cyclo[CH2CHCHCHCHCH] adsorbed on Ru(0001) precovered with 3.9 CO per nm², 1.02 nm² cell | rev-vdW-DF2 | d_min(C–Ru), adsorbate C to surface Ru 2.16 angstrom | longest carbon-carbon bond length in the adsorbate 1.51 angstrom
amorphous HfO2 with 6.7 OH per nm², surface Hf atom (bonded to 6 O, and to N of the adsorbate; 3.2 Å below the adsorbate-free surface's top heavy atom) beside intact adsorbed HNEtMe, coverage 0.84 per nm² | r2SCAN ΔSCF on r2SCAN+rVV10 geometries (remark: its lab check passed, but had no case like this; one small patch, and a learned potential made the glass; less sure for a transition metal in a compound) | Hf 4f7/2 binding energy shift relative to the substrate peak 0.21 eV | initial-state contribution to the substrate-referenced hafnium 4f7/2 binding-energy shift 0.16 eV | Hf 4f7/2 core-level shift from the substrate line (final-state part only) 0.05 eV
NH2/NH-terminated β-Si3N4(0001) with 6.0 NH2 nm⁻² and 6.0 NH nm⁻², Hf atom (in a molecule with no bond to the surface; bonded to 4 O) of intact adsorbed Hf(OtBu)4, 0.67 nm⁻² coverage | r2SCAN+rVV10 | shortest Hf-O bond distance 1.91 angstrom | longest Hf–O bond length 1.94 angstrom | z coordinate relative to the highest non-hydrogen atom of the slab without adsorbate 3.8 angstrom
bare Ta(110), ordered monolayer of the carboxylic acid C7HF5O2 (R-COOH → RCOO* + ½ H2, R = pentafluorophenyl), 3.72 molecules per nm², 2 per cell | r2SCAN+rVV10 on rev-vdW-DF2 geometries (remark: not checked against measurements; a carboxylate has bent over, and binds through its carbon too) | monolayer formation energy per molecule from the uncoated substrate and the vapor (negative values favorable) -4.25 eV
reaction Rh(MeCp)(chd)* → Rh(chd)* + (MeCp)* on Rh(100), chd: 1,3-cyclohexadiene | harmonic transition-state theory on r2SCAN+rVV10//rev-vdW-DF2 (remark: the same calculation in rev-vdW-DF2 missed its lab check on barriers; an adsorbed state has a lower form, perhaps behind a barrier; the path may rise further; only an estimate, as no saddle converged) | lg(k_fwd/s⁻¹) at 200 °C 9.7 | lg(k_fwd/s⁻¹) at 300 °C 10.1 | lg(k_fwd/s⁻¹) at 400 °C 10.4
amorphous Ga-Zn oxide (Ga:Zn = 1:1), Ga atom (bonded to 4 O; 3.36 Å from the defect) at an O vacancy holding one H (charge -1; as H on metal; the missing O was bonded to 2 Ga and 1 Zn; nearest metals Ga at 1.4 Å, Ga at 2.0 Å, Zn at 2.0 Å, Ga at 3.3 Å and Ga at 3.5 Å) | HSE06 on r2SCAN geometries (remark: such values missed their lab check; a learned potential made the glass; metals trap two of the electrons; includes a lasting rearrangement of the glass) | C_Q (e²qQ/h) of ⁷¹Ga 19.3 MHz
α-quartz silica (P3_221, trigonal), Ge_Si-Cu_i associate, charge +2, spin 1/2, about C1 symmetry, nucleus: Si with 4 O at 1.57 to 1.69 Å, 2.75 Å from the atom with the most spin | r2SCAN on HSE06 geometries (remark: the isotropic part lacks core polarization) | Fermi-contact hyperfine coupling a for silicon-29 4.77 MHz | axial component b of the ²⁹Si hyperfine tensor (A∥ = a + 2b) -0.46 MHz
4H-silicon carbide, Ca_C defect, 4H structure, Ca displaced from the hexagonal carbon site on relaxation, defect charge +2 | DFT-HSE06 (remark: rough, as its electronic state depends on the k-points) | d(Ca–Si) for the 3rd closest Si neighboring Ca or its starting site 2.66 angstrom | stretching constant k(Ca–Si) for the 3rd nearest Si among atoms neighboring Ca or its starting site 7.1 eV/Å² | Ca–Si distance (4th nearest Si among the neighbors of Ca and of its original site) 2.76 angstrom | Ca–Si stretching force constant for the 4th nearest Si among the neighbors of Ca and of its initial site 5.8 eV/Å²
In on As's site near the interface of HfO2 on In-terminated InAs(001), 8.2 Å into the InAs from interface 1, the upper cation-terminated (001) face of InAs against HfO2, at a site bonded to 4 In | TASK (remark: one site in one model; shallow levels aren't counted) | energetically favoured charge state with E_F at the top of the InAs valence band 1 e | stable charge state at the CBM of InAs -1 e
clean Ni(111), ordered monolayer of the phosphonic acid C12H24F3O3P (R-PO(OH)2 → RPO3H* + ½ H2, R = 12,12,12-trifluorododecyl) | BEEF-vdW on rev-vdW-DF2 geometries (remark: this kind of calculation missed its lab check) | most stable coverage by energy per molecule (among 3.21, 3.85 and 4.81) 3.21 molecules/nm²
amorphous Ga-Zn oxide (Ga:Zn = 2:1), Zn atom (bonded to 4 O; 3.41 Å from the defect) at an O vacancy (charge +2; the missing O was bonded to 2 Ga and 1 Zn; nearest metals Ga at 2.3 Å, Ga at 2.5 Å, Ga at 2.6 Å, Zn at 3.1 Å and Ga at 3.4 Å) | DFT-r2SCAN (remark: not checked against measurements; a learned potential made the glass; without the cell's charged background, about 0.2 eV higher per unit of positive charge; with the core hole its sign may differ) | initial-state Zn 1s core-level binding energy shift relative to the Zn average in the defect-free film 0.06 eV | initial-state chemical shift of the Zn 1s XPS binding energy from the same atom's defect-free value -0.03 eV
H3O⁺-mediated Ta–O bond hydrolysis in TaO(OH)2–OTaO(OH)2 (Ta2O5 cluster model) in aqueous solution, reactants plus 4 explicit H2O, etchant conc. 1 M, hydrolysis route | PBE0-D3(BJ)/SMD//B3LYP-D4 (remark: this method missed its lab check; the metal has fewer neighbors than in many solids, so may react far more easily than its film; the metal may hold too few waters; ωB97M-V's barriers on metals are below measured ones; forms with a further bridge, which can be much lower, were left out) | effective activation Gibbs energy at 25 °C (maximum rise above the lowest preceding minimum, reactants included) 58.5 kJ/mol | base-10 logarithm of the per-bond Eyring rate in s⁻¹ at 25 °C and an etchant concentration of 1 mol L⁻¹ 2.5
(0001)-cut slab of B4 (wurtzite, P63mc) ZnO with 6 cationic layers and vacuum on both sides, 2×2 lateral supercell (A = 36 Å²), Cl⁻ anions added on the positive polar face and H⁺ cations on the negative one, 4 per face | PBEsol on r2SCAN+rVV10 geometries (remark: not checked against measurements; includes the effect of the field from its faces' net charge) | surface excess energy per unit area relative to the parent crystal and gaseous HCl at 0 K, averaged over both sides 0.349 J m-2 | excess energy over bulk wurtzite (space group P63mc) and isolated HCl at 0 K 65.7 meV per cation
amorphous oxide of In and Ga in the atomic ratio 1:5, O atom (of a hydroxyl; neighbours Ga at 1.98 Å (which has 6 O), In at 2.23 Å (7 O); H at 0.964 Å; 0.96 Å from the defect) at interstitial H (charge -1; as a hydroxyl; nearest metals Ga at 2.6 Å, In at 2.7 Å, Ga at 2.8 Å, Ga at 3.1 Å and Ga at 3.2 Å) | DFT-r2SCAN (remark: not checked against measurements; a learned potential made the glass; metals trap two of the electrons, and in HSE06 such forms are almost never as stable as charge +1; includes a lasting rearrangement of the glass; without the cell's charged background, about 0.2 eV higher per unit of positive charge; with the core hole its sign may differ) | initial-state O 1s core-level binding energy shift relative to the O average in the defect-free film 0.07 eV | initial-state chemical shift of the O 1s XPS binding energy from the same atom's defect-free value 1.10 eV
near-interface Si-O bond in HfO2/SiO2 on Si(110), 1.0 Å into the amorphous SiO2 from interface 1, the upper (110) face of Si against SiO2, total charge 0, reaction: among the atoms of Si-O + H2, a step that breaks H-H and forms O-H and Si-H | r2SCAN+rVV10 + transition-state theory with a kT/h prefactor (remark: one path at one site in one model; a more direct path may be much lower; may include a change elsewhere in the stack; the reactants have a lower arrangement; not checked against measurements) | log10 of the zero-point-energy-corrected forward reaction frequency in Hz (s⁻¹) at 125 °C -5.0 | log10 of the zero-point-energy-corrected forward reaction frequency in Hz (s⁻¹) at 400 °C 2.6
reaction AlCpI* → Al(Cp)* + I* on Al/Cu-terminated θ-CuAl2(101) | rev-vdW-DF2 (remark: this method missed its lab check) | activation energy from the adsorbed reactant 0.16 eV